Simulation summary

HSE06 gives Sr3Mg4ON4 (space group P2/m) a calculated least direct gap of 2.98 eV.
HSE06 gives SnO(SO4) (space group Pnna) a calculated least direct gap of 4.74 eV and a density of 3.33 g/cm³.